Calculated properties

Compound	Symmetry	Case	Theory	Remark	Result	experiment
Ho2ZnS4	Pnma	-	DFT (r2SCAN)	-	bulk modulus 73 GPa	-
indium bismuth sulfide (In$_{2}$BiS)	I4$_{1}$/amd, no. 141	-	r2SCAN+rVV10	-	density 7.48 g/cm³; energy above competing phases 79 meV/atom; cohesive energy 3.02 eV/atom; states at Fermi level 0.27 per eV per atom	-
Y-Pb compound YPb$_{2}$	P6/mmm, no. 191	-	DFT (r2SCAN)	-	formation energy -0.27 eV per atom	YPb2 (phase not stated): formation enthalpy = -111.7 kJ/mol (direct isoperibol calorimetry)
SbTe$_{4}$Y$_{5}$	I4/m, no. 87	-	DFT-PBEsol	-	formation energy -1.37 eV per atom	-
Ba6Ga2O	P21/c	(11-1) surface	DFT (r2SCAN)	-	surface energy 0.41 J/m²	-
La-Ni-Rh compound LaNi$_{3}$Rh$_{2}$	Cmmm, no. 65	(110) facet	the study of adsorption in HSE06+D4 (starting from r2SCAN's structures)	on one of two sides that nearly tie	adsorption energy of N by HSE06+D4 -0.69 eV; adsorption energy of N less that of O by HSE06+D4 0.28 eV	-
Y7GaTa24N48	Cm	-	r2SCANh	-	computed band gap 1.41 eV	-
aluminum tantalum oxide (AlTaO$_{3}$)	C2/m, no. 12	-	a calculation of effective masses (r2SCAN on HSE06's structure, without spin-orbit coupling)	-	distance from the electrons' edge to the other spin's 0.00 eV; electrons' distance to the next band at their edge 0.62 eV; holes' least distance to the next band, among the states near their edge 1.10 eV; hole mass in the lightest direction 0.60 mₑ; hole mass in the heaviest direction 16.89 mₑ; distance from the holes' edge to the other spin's 0.00 eV	-
CTeZr$_{2}$	R3m, no. 160	-	a learned potential, on slabs that it relaxed and DFT didn't	-	mean surface energy of the equilibrium shape, from slabs that a learned potential relaxed and DFT didn't 1.62 J/m²; share of the equilibrium shape on its main form of face, from slabs that a learned potential relaxed and DFT didn't 39 %; flatness of the equilibrium shape, from slabs that a learned potential relaxed and DFT didn't 1.325; elongation of the equilibrium shape, from slabs that a learned potential relaxed and DFT didn't 1; sphericity of the equilibrium shape, from slabs that a learned potential relaxed and DFT didn't 0.93	-
yttrium copper antimonide (YCu$_{2}$Sb$_{2}$)	P4/nmm, no. 129	-	DFT (r2SCAN)	-	density 7.28 g/cm³; energy above competing phases 209 meV/atom; cohesive energy 3.75 eV/atom; states at Fermi level 0.24 per eV per atom	-
gallium aluminum antimonide (GaAlSb$_{2}$)	R3m, no. 160	substitutional chromium on the gallium site	r2SCAN, against HSE06's band edges	-	defect's acceptor level, above the valence-band top 0.38 eV; defect's deepest level, from the nearer band edge 0.38 eV	-
Hf-Pt-Al compound HfPtAl	P$\bar{6}$2c, no. 190	-	DFT (r2SCAN)	-	net magnetic moment 0.00 μB per atom	-